Simulation summary

r2SCAN meta-GGA run on tetragonal Rb₃Nb₈O₁₂(001) surface (space group I4mm) finished: surface energy γ = 0.17 J/m^2
r²SCAN+rVV10 run on monoclinic InSb₂Se₃S₃(100) surface (space group Cm) finished: surface energy γ = 0.34 J/m^2
optB86b-vdW run on Ga7Ge9Te8 (space group R3m), (0001) surface finished: surface energy γ = 0.16 J/m^2
r2SCAN meta-GGA run on rhombohedral HfNi₃Cu₂(10-11) surface (space group R3m), spin polarization neglected finished: surface energy γ = 2.16 J/m^2
r2SCAN meta-GGA run on orthorhombic La₃CuO(001) surface (space group Cmcm) finished: surface energy γ = 0.76 J/m^2
r2SCAN meta-GGA run on cubic Ga₈BiAs₇(111) surface (space group F-43m) (remark: may be polar) finished: surface energy γ = 0.88 J/m^2
r²SCAN+rVV10 run on Na6SeS5 (space group P31m), (11-20) surface (remark: may be polar) finished: surface energy γ = 0.51 J/m^2
r2SCAN meta-GGA run on monoclinic Sr₁₉SiO₂₀(010) surface (space group P2₁) (remark: may be polar) finished: surface energy γ = 0.59 J/m^2
r²SCAN+rVV10 run on tetragonal CuMg₂ScTe₄(110) surface (space group I-4) (remark: perhaps lowered by a distortion) finished: surface energy γ = 0.47 J/m^2
r2SCAN meta-GGA run on monoclinic ScAl₃N₄(010) surface (space group Cm) finished: surface energy γ = 1.89 J/m^2
r2SCAN meta-GGA run on orthorhombic ScGa₃N₄(210) surface (space group Pmn2₁) finished: surface energy γ = 1.67 J/m^2
r2SCAN meta-GGA run on tetragonal Ba₃SnS₅(101) surface (space group I4/mcm) finished: surface energy γ = 0.43 J/m^2